Computed values

Compound & Symmetry & Functional & ΔE relative to the P-42m configuration [meV per atom] \\
\hline
LiAg$_2$TaSe$_4$ & C2 & r²SCAN & 193.5 \\